crystal & space group & system & theory & remark & result \\
\hline
InAl3P4 & R3m & - & PET-MAD-S 1.6+D3(BJ) (machine-learned potential) & - & Tr(κ$_L$)/3 at 300 K 35.82 W/(m K); phonon thermal conductivity κ$_{ph}$ in the plane normal to c at 300 K 47.23 W/(m K); lattice thermal conductivity κ$_L$ along c at 300 K 13.00 W/(m K); mean κ$_{lat}$ of the monoisotopic crystal at T = 300 K 35.89 W/(m K) \\
ScBiS3 & R3c & - & DFT-PBEsol & - & lowest zone-center optical phonon frequency (negative if imaginary) 56.62 cm⁻¹; ε$_∞$ (isotropic average) 10.83; direction-averaged n(0) 3.291 \\
MgSc$_2$In & P4/mmm, No. 123 & - & DFT (LDA) & - & DOS near E$_F$ (about ±0.2 eV) 0.865 states/eV per atom; average electron speed at the Fermi level 2.646 10⁵ m/s \\
TiWCAs & P-6m2, No. 187 & - & DFT-PBEsol & - & bulk modulus B$_0$ 223 GPa \\
Pt$_2$AgS$_3$ & P-3m1, No. 164 & - & DFT-PBEsol & doubtful: the gap is so narrow that the bands may be crossed or inverted & calculated bandgap energy 0.1 eV \\
Lu$_3$RhNi$_2$ & P4/mmm, No. 123 & - & vdW-DF2 & - & average volume per atom 20 A^3/atom \\
CaLaPdAg & Amm2, No. 38 & - & MACE-MPA-0 (machine-learned potential) & - & formation energy per atom -0.6 eV atom⁻¹ \\
SC16 GaAs & Pa-3 & +1.5% biaxial strain in the (111) plane & CHGNet 0.3.0+D3(BJ) (machine-learned potential) & - & E$_{strain}$ 1.936 meV/atom; ⟨σ$_∥$⟩ (tension positive) 0.971 GPa \\